Calculated properties

1. the first transition state in the aqueous cleavage of the Si-O bond of Si(OH)3-OSi(OH)3 (a cluster model of SiO2) by water, 2 further explicit waters, in pure water, associative path; at this point: Si-O forms: ωB97M-V/SMD//B3LYP-D4 WBI of the Si–O bond to the leaving group 0.68, IAO net charge q(Si) of the central atom 1.91 e, IAO charge q(O) of the leaving atom -1.02 e, forming-bond Si–O Wiberg index 0.22
2. fifth intermediate in the aqueous cleavage of the Si-O bond of SiF3-OSi(OH)3 (a cluster model of SiO2) by HO2⁻ (keeping its O-O bond), 3 further explicit waters, etchant at 1 mol/L, associative path; at this point: adduct: ωB97M-V/SMD//B3LYP-D4 WBI of the Si–O bond to the leaving group 0.36, IAO net charge q(Si) of the central atom 1.93 e, IAO charge q(O) of the leaving atom -0.85 e